Simulation summary

- orthorhombic SrCa5Pd6 [Immm, no. 71]: r2SCAN electron occupation of the 4d subshell per palladium atom 9.7, DOS-weighted average of E − EF over occupied Pd 4d states -2.58 eV